Within r2SCAN with half a core hole, an O atom (neighbours Ga at 1.85 Å (which has 4 O), In at 2.19 Å (6 O), In at 2.23 Å (6 O), In at 2.63 Å (6 O); 3.93 Å from the defect) at an O vacancy (charge +2; the missing O was bonded to 2 Ga and 1 Zn; nearest metals Ga at 2.3 Å, Zn at 2.4 Å, Ga at 2.4 Å, Ga at 3.1 Å and In at 3.5 Å) in amorphous InGaZnO4 (1 eV broadening, energy scale calibrated to ZnO's measured peak) (remark: not checked against measurements; a learned potential made the glass) is found to have a maximum cross-section σ_max of the 1st of 5 O K-edge absorption peaks of 1.17 Mb, a cross section at the 2nd of 5 maxima in the O K-edge NEXAFS of 0.93 Mb, an O K-edge XANES intensity at the top of peak 3 of 5 (as a cross section) of 0.99 Mb, a cross section at the 4th of 5 maxima in the O K-edge XANES of 0.68 Mb and a cross section at the 5th of 5 maxima in the O K-edge XANES of 0.44 Mb.